Computed values

ZnEt2 adsorbed on bare β-Mo2N(001), adsorbed as the whole molecule, 0.69 per square nanometre | r2SCAN+rVV10 (remark: the surface is metastable, as it has a lower form; at best metastable, as a reacted form is lower in r2SCAN+rVV10) | energy cost of deforming the surface to its adsorbed geometry: 0.27 eV | adsorbate distortion energy: 0.81 eV | interaction energy between the distorted adsorbate and distorted surface: -3.43 eV | E_ads,nl (nonlocal dispersion part of the adsorption energy): -0.63 eV
monoclinic ZrO2 (P21/c), C on O's site next to a vacancy of O, charge -1, spin 1/2, on the O site with 4 Zr at a mean 2.21 Å and the O site with 3 Zr at a mean 2.09 Å, about C1 symmetry, nucleus: Zr with 5 O at 2.07 to 2.32 Å and 1 C at 2.10 Å, 3.47 Å from the atom with the most spin | HSE06 (remark: hardly checked against measurements for such a metal; the orbital term is left out, and may be large; the isotropic part lacks core polarization) | anisotropic component (A∥ − A_iso)/2 of the ⁹¹Zr hyperfine tensor: -7.21 MHz